compound, space group, case, method, result
CrSe2, -, "sheet, +2% uniaxial strain in its plane, at right angles to a shortest lattice vector", SevenNet-l3i5 (machine-learned potential), "strain energy per atom 1.172 meV atom⁻¹; in-plane uniaxial stress (+ tensile, − compressive) 0.539 N/m"
GaTlSeTe, Fmmm, "uniaxially strained by +1.6% along [100], zero transverse strain", PBEsol, strain energy per atom 1.597 meV atom⁻¹; σ_uniaxial (tensile > 0) 1.241 GPa
Mn2CoNi, P2/m, "+2.4% biaxial strain in the (001) plane, other dimensions held", SevenNet-0 (machine-learned potential), strain energy per atom 13.21 meV atom⁻¹; mean in-plane stress σ∥ (positive = tensile) 7.529 GPa
ordered Si₀.₅Ge₂.₅N₄, Pm, -0.75% (010) biaxial strain, r²SCAN, strain energy per atom 2.031 meV atom⁻¹; mean in-plane stress σ∥ (positive = tensile) -3.351 GPa
VTa₃O₁₀, Pm, -1% (001) biaxial strain, SevenNet-0 (machine-learned potential), strain energy per atom 2.478 meV atom⁻¹; mean in-plane stress σ∥ (positive = tensile) -3.153 GPa
Ta₃CN₂, Pmm2, -2.4% [100] uniaxial strain, PET-OMAD-S (machine-learned potential), strain energy per atom 12.29 meV atom⁻¹; σ_uniaxial (tensile > 0) -14.54 GPa
WMoS4, P-6m2, +3.6% uniaxial strain along [0001], r2SCAN+rVV10, strain energy per atom 2.602 meV atom⁻¹; σ_uniaxial (tensile > 0) 1.246 GPa
ordered Sn₀.₅Ge₀.₂₅Si₀.₂₅O₂, C2, +1.5% [100] uniaxial strain, MACE-MPA-0 (machine-learned potential), strain energy per atom 0.321 meV atom⁻¹; σ_uniaxial (tensile > 0) 0.385 GPa
Y2GeSiO7, Cm, -1% uniaxial strain along [001], SevenNet-l3i5+D3(BJ) (machine-learned potential), strain energy per atom 0.431 meV atom⁻¹; σ_uniaxial (tensile > 0) -1.019 GPa
BaCl2, Pnma, "-2.25% biaxial strain in the (100) plane, other dimensions held", PBEsol, strain energy per atom 8.415 meV atom⁻¹; mean in-plane stress σ∥ (positive = tensile) -2.142 GPa
GeSi5N8, I-4, "+2.25% biaxial strain in the (100) plane, other dimensions held", PET-MAD-S 1.6 (machine-learned potential), strain energy per atom 17.11 meV atom⁻¹; mean in-plane stress σ∥ (positive = tensile) 11.95 GPa
In2GaAlO6, P-6m2, -0.5% biaxial strain in the (0001) plane, PBEsol, strain energy per atom 0.639 meV atom⁻¹; mean in-plane stress σ∥ (positive = tensile) -1.627 GPa